{"compound": "oxygen vacancy with incorporated hydrogen near the interface between amorphous HfO₂ and the amorphous In₂O₃ beneath it", "system": "2.0 Å into the a-HfO₂ from interface 1", "method": "r2SCAN meta-GGA", "remark": "one site in one model; a lower structure may be missing; the passivant doesn't stay bonded at the defect; not checked against measurements", "E_reaction (passivation, H₂ reservoir) at E_F = E_midgap of amorphous In₂O₃, negative for exothermic [eV]": -2.14}
{"compound": "the aqueous cleavage of the Sn-O bond of Sn(OH)3-OGa(OH)2(H2O) (a cluster model of an oxide of In, Ga, Zn or Sn, such as IGZO or ITO) by water", "system": "3 further explicit waters, in pure water, hydrolysis", "method": "r2SCAN-D4/SMD//B3LYP-D4", "remark": "this method missed its lab check; the metal has fewer neighbors than in many solids, so may react far more easily than its film; the metal may hold too few waters; ωB97M-V's barriers on metals are below measured ones; forms with a further bridge, which can be much lower, were left out", "ΔG‡ at 25 °C (maximum rise in G from the reactants or any prior minimum) [kJ mol⁻¹]": 43.5, "log10 of the pseudo-first-order Eyring rate constant per bond in s⁻¹ at 25 °C in pure water": 5.2}
{"compound": "ZnGaInO₄", "space_group": "P2/m, No. 10", "system": "N-vacancy pair (N_O–V_O), ordered cation sublattice, most stable configuration taken separately for each charge state", "method": "DD-r2SCAN", "remark": "not checked against measurements", "relaxation volume ΔV_rel of the +1 charge state, Fermi energy at the valence band edge [Å3]": 3.0, "relaxation volume in charge state +1 with the Fermi level at the conduction band minimum [Å3]": 6.6, "change in formation energy per unit tensile biaxial strain in the (001) plane for charge state +1 with the Fermi level at the valence band maximum [meV/%]": -86, "formation energy strain slope, uniaxial tension ∥ [100], q = +1, E_F − E_VBM = 0 [meV/%]": -69}
{"compound": "gaseous Mo(MeCp)(CO)2", "system": "name: dicarbonyl(methylcyclopentadienyl)molybdenum", "method": "binary-encounter-Bethe (BEB) theory on Hartree-Fock orbitals with an ωB97M-V threshold", "remark": "not checked against measurements; its ionization threshold is unsure; Hartree-Fock's electronic state may differ from DFT's", "maximum total EI cross section [Å²]": 23.6, "electron energy at the ionization cross section maximum [eV]": 78}